[HSE06] SnTiSr2O6 (space group I4/m), 2.5 GPa: theoretical Eg (direct) = 4.860 eV